First-principles data

MACE-MPA-0 (machine-learned potential) predicts that a (010)-oriented surface of Fe2Pt2Pd5 (C2/m, no. 12) (t_film = 7.6 Å) has a specific surface energy of 1.78 J/m2. HISS+SOC gives a (001)-oriented surface of YRuO4 (P2_1/c, no. 14) (t_film = 3.6 Å) (remark: doubtful: it includes the strain energy of another functional's geometry) a specific surface energy of 0.94 J/m2. hybrid DFT (HSE06) gives a (001)-oriented surface of RhSbS (P2_13, no. 198) (t_film = 9.0 Å) a specific surface energy of 1.08 J/m2. DFT (LDA) predicts that a (100)-oriented surface of NiAl2 (C2/m, no. 12) (t_film = 6.4 Å) has a specific surface energy of 1.33 J/m2. rev-vdW-DF2 gives a (010)-oriented surface of AgCuO2 (P2_1/c, no. 14) (t_film = 4.9 Å) (remark: doubtful: it includes the strain energy of another functional's geometry) a specific surface energy of 1.22 J/m2. vdW-DF predicts that a (110)-oriented surface of L10 FeNi (P4/mmm, no. 123) (t_film = 10.5 Å) (remark: doubtful: it includes the strain energy of another functional's geometry) has a specific surface energy of 2.25 J/m2. r2SCAN+SOC predicts that the (100) surface of SrIr2In2 (I4/mmm) (6.7 Å film) (remark: doubtful: it includes the strain energy of another functional's geometry) has a specific surface energy of 1.10 J/m2. DFT (PBEsol) predicts that a (100)-oriented surface of W2P3 (C2/m, no. 12) (t_film = 10.4 Å) has a specific surface energy of 1.23 J/m2. DFT (PBEsol) predicts that the (11-20) surface of Ca2AgAuAs2 (P-6m2) (6.6 Å film) has a specific surface energy of 0.97 J/m2. HSE12s predicts that a (101)-oriented surface of Y5PtAu4 (P4/mmm, no. 123) (t_film = 6.9 Å) (remark: doubtful: it includes the strain energy of another functional's geometry) has a specific surface energy of 1.21 J/m2. DFT (r2SCAN) predicts that a (100)-oriented surface of Cu2Ge (P4/nmm, no. 129) (t_film = 9.2 Å) has a specific surface energy of 1.23 J/m2. vdW-DF3-opt1 gives a (110)-oriented surface of BaB6 (Pm-3m, no. 221) (t_film = 9.0 Å) (remark: doubtful: it includes the strain energy of another functional's geometry) a specific surface energy of 2.89 J/m2. PET-MAD-S 1.6 (machine-learned potential) predicts that a (10-11)-oriented surface of Ti2Au2C (R-3m, no. 166) (t_film = 5.2 Å) has a specific surface energy of 1.69 J/m2. DFT (PBEsol) predicts that a (10-10)-oriented surface of Pt3Ag2 (P-3m1, no. 164) (t_film = 9.5 Å) has a specific surface energy of 1.92 J/m2. MACE-MPA-0 (machine-learned potential) predicts that a (100)-oriented surface of Pd3Au (I4/mmm, no. 139) (t_film = 3.9 Å) has a specific surface energy of 1.33 J/m2. SevenNet-0 (machine-learned potential) predicts that a (100)-oriented surface of Hf2Zr3C5 (C2/m, no. 12) (t_film = 14.2 Å) has a specific surface energy of 3.46 J/m2. BLYP gives a (11-20)-oriented surface of Ga4NP2Sb (P3m1, no. 156) (t_film = 3.8 Å) (remark: doubtful: it includes the strain energy of another functional's geometry) a specific surface energy of 0.00 J/m2. DFT (PBEsol) predicts that a (010)-oriented surface of Ni5Si2 (Cccm, no. 66) (t_film = 11.0 Å) has a specific surface energy of 2.44 J/m2. DFT (PBEsol) gives a (100)-oriented surface of Sr2TaO4 (I4/mmm, no. 139) (t_film = 6.0 Å) a specific surface energy of 1.03 J/m2. PET-OMat-S (machine-learned potential) gives a (100)-oriented surface of Nb2Fe (I4/mcm, no. 140) (t_film = 12.0 Å) a specific surface energy of 2.32 J/m2. MACE-MPA-0 (machine-learned potential) predicts that a (10-10)-oriented surface of V2Fe3Si (P6_3/mmc, no. 194) (t_film = 4.0 Å) has a specific surface energy of 2.60 J/m2. DFT (PBEsol) gives a (101)-oriented surface of CsHS (I4/m, no. 87) (t_film = 6.0 Å) a specific surface energy of 0.17 J/m2. PET-MAD-S 1.6 (machine-learned potential) predicts that the (11-20) surface of SrMg2Rh (R3m) (4.6 Å film) has a specific surface energy of 0.64 J/m2. hybrid DFT (HSE06) predicts that the (100) surface of CaRhSi (P4/nmm) (6.1 Å film) (remark: doubtful: it includes the strain energy of another functional's geometry) has a specific surface energy of 1.24 J/m2.